{"formula": "MoRu4Co3", "sg": "Cmm2", "case": "neutral cobalt vacancy (site 2 of 2), supercell size: 32 atoms, reference: pure elements", "xc": "SevenNet-l3i5 (machine-learned potential)", "formation energy E_f [eV]": 1.4}